{"compound": "bare Ru(0001)", "system": "reaction NiCp2 → C10H9Ni* + H* (by C-H scission; NiCp2 = bis(cyclopentadienyl)nickel), 1.01 nm² cell", "method": "r²SCAN+rVV10", "remark": "crowded by its periodic images", "d_TS(C–H) of the bond cleaved in the reaction [Å]": 1.55, "lower limit of the transition-state imaginary frequency [cm^-1]": 841, "zero-point energy correction to the transition-state energy relative to the separated reactants [eV]": -0.29}
{"compound": "Mo (110), bare", "system": "reaction Ru(EtCp)(NC4H4) → C11H12NRu* + H* (by C-H scission; Ru(EtCp)(NC4H4) = (ethylcyclopentadienyl)(pyrrolyl)ruthenium), supercell area of 1.12 nm²", "method": "r²SCAN+rVV10", "d_TS(C–H) of the bond cleaved in the reaction [Å]": 1.52, "lower limit of the transition-state imaginary frequency [cm^-1]": 995, "zero-point energy correction to the transition-state energy relative to the separated reactants [eV]": -0.31}